First-principles data

dielectric-dependent range-separated hybrid r²SCAN run on S_Ge in free-standing puckered monolayer GeS (remark: the same atoms are lower as another defect; an unsure charge correction; such values missed their lab check) finished: transition level ε(0/2−) measured from the VBM = 2.16 eV, transition level ε(0/2−) measured down from the CBM = 1.30 eV, CTL (0/-2) w.r.t. vacuum = -3.98 eV
DD-r²SCAN run on AlN, C(N)-Si(Al) complex, lowest-energy structure taken separately for each charge (remark: not checked against measurements) finished: transition level ε(+/0) measured from the VBM = 1.48 eV, pressure derivative of the (+1/0) level position above the valence-band maximum = -2 meV/GPa, d[EC − ε(+1/0)]/dP = 46 meV/GPa
HSE06 hybrid DFT run on α-Bi2Te3, Al(i) center (remark: a lower state may be missing; spin-orbit coupling matters here, and is left out; this method missed its lab check) finished: transition level ε(3+/+) measured from the VBM = 0.52 eV, transition level ε(3+/+) measured down from the CBM = 0.31 eV
HSE06 hybrid DFT run on ZnO, v(O)-v(Zn) complex, lowest-energy structure taken separately for each charge (remark: not checked against measurements) finished: transition level ε(+/0) measured from the VBM = 0.49 eV, pressure derivative of the (+1/0) level position above the valence-band maximum = -17 meV/GPa, d[EC − ε(+1/0)]/dP = 33 meV/GPa
HSE06 hybrid DFT run on monoclinic HfO2, Si(O) center, 4e site, 3 Hf + 1 O neighbors, mean distance 2.19 Å (remark: a charge may not be stable; the host's gap may be too narrow) finished: transition level ε(2−/3−) measured from the VBM = 5.46 eV, transition level ε(2−/3−) measured down from the CBM = 0.23 eV, transition level ε(3−/4−) measured from the VBM = 5.59 eV, transition level ε(3−/4−) measured down from the CBM = 0.09 eV
r²SCAN with HSE06 band edges + a hydrogenic model with r²SCAN's band mass run on anatase (TiO2), Li(i) center (remark: a lower state may be missing; the host's gap is unsure) finished: transition level ε(+/0) measured from the VBM = 3.63 eV, donor ionization energy (+/0) = 0.00 eV
dielectric-dependent range-separated hybrid r²SCAN run on carbon adatom on a free-standing trigonal-prismatic (2H) MoTe2 monolayer (remark: the defect holds the carrier little better than the perfect sheet does; the same atoms are lower as another defect; one charge is never the lowest in HSE06 (negative U); such values missed their lab check) finished: acceptor ionization energy (0/−) = 2.02 eV, transition level ε(0/−) measured down from the CBM = -0.12 eV, CTL (0/-1) w.r.t. vacuum = -3.38 eV, transition level ε(−/2−) measured from the VBM = 2.03 eV, transition level ε(−/2−) measured down from the CBM = -0.13 eV, CTL (-1/-2) w.r.t. vacuum = -3.37 eV
r²SCAN+rVV10 on r²SCAN geometries run on excess Cd atom in non-crystalline SiO2, cell average, taking the minimum-energy configuration from each cell (remark: not checked against measurements; a learned potential made the glass) finished: transition level ε(2+/+) measured from the VBM = 1.89 eV, transition level ε(+/0) measured from the VBM = 2.50 eV